DFT results

GeC (R3m, #160) was studied in GFN1-xTB (tight binding), where its electron effective mass equals 0.36 electron masses.
C<sub>18</sub>H<sub>10</sub>Cl<sub>2</sub>O<sub>2</sub>S<sub>2</sub> (P-1, #2) was studied in r²SCAN+D3(BJ) (remark: doubtful), where its electron effective mass equals 5.51 electron masses.
Within DFT (r2SCAN), LiNa<sub>2</sub>VSe<sub>4</sub> (I-42m, #121) is found to have an electron effective mass of 1.28 electron masses.
C<sub>10</sub>H<sub>8</sub>Cl<sub>2</sub>CuI<sub>2</sub>N<sub>2</sub> (P-1, #2) (under uniaxial strain of +1% in the [100] direction) was studied in optB88-vdW (remark: doubtful), where its electron effective mass equals 3.15 electron masses.
Within HSE06+D3(BJ), Br (Pbcm, #57) (remark: doubtful) is found to have an electron effective mass of 1.39 electron masses.
Within DFT (LDA), C<sub>19</sub>H<sub>14</sub>F<sub>6</sub>N<sub>2</sub> (P-1, #2) (remark: doubtful: the cell isn't fully relaxed) is found to have an electron effective mass of 9.14 electron masses.
LuInCl<sub>6</sub> (C2/c, #15) was studied in vdW-DF-cx, where its electron effective mass equals 1.05 electron masses.
Within TASK, Ge<sub>6</sub>SnSe<sub>8</sub> (R-3, #148) is found to have an electron effective mass of 0.85 electron masses.